Task: estimate the HSE06 result for RbBiO2 (space group C2/c).
Answer: static k value 12.0

Task: estimate the r2SCAN result for FeRhIr4 (space group Pmmm).
Answer: formation energy -0.04 eV/atom

Task: estimate the r2SCAN result for Li2PtCd2 (space group R-3m).
Answer: ρ_calc 8.56 g/cc, formation energy ΔE_cp relative to the most competing phases 10 meV per atom, cohesive energy of the solid 2.62 eV/atom and DOS at E_F 0.32 per eV per atom

Q: What does r2SCAN give for BiGaO3 (space group Cm)?
A: The ρ_calc is 8.33 g/cc, the formation energy ΔE_cp relative to the most competing phases is 28 meV per atom and the cohesive energy of the solid is 4.40 eV/atom.

Q: What does Boltzmann equation in r2SCAN give for Na3LuO2F2 (space group R-3m) (temperature: 300)?
A: The BTE-calculated mean phonon thermal conductivity κ_ph at 300 K using the r²SCAN functional is 7.50 W/(m K).

Q: What does HSE06 give for Rb2LuInF6 (space group Fm-3m)?
A: The theoretical lowest direct bandgap is 4.38 eV.

Task: estimate the r2SCAN result for GdF3 (space group Pmmn).
Answer: ρ_calc 7.40 g/cc, formation energy ΔE_cp relative to the most competing phases 143 meV per atom and cohesive energy of the solid 5.93 eV/atom
Experimentally, GdF3 (Pnma) has a density of 7 g/cm³ (293 K).

Task: estimate the r2SCAN+rVV10 result for Na4BaO3 (space group R-3m).
Answer: formation energy -1.74 eV/atom